Simulation summary

[RPBE ΔSCF on r2SCAN+rVV10 geometries] clean Ru(0001), surface Ru atom (bonded to 9 Ru, and to Al and C of the adsorbate; 0.1 Å above the adsorbate-free surface's top heavy atom; one of 3 alike) beside intact adsorbed AlMe3, adsorbate coverage of 0.99 per nm² (remark: its lab check passed, but had no case like this; at best metastable, as a reacted form is lower): core-level Ru 3d5/2 binding energy (from the Fermi level, calibrated to one measured line) = 279.70 eV, core-level Ru 3d5/2 binding-energy shift (relative to the substrate's own line) = -0.29 eV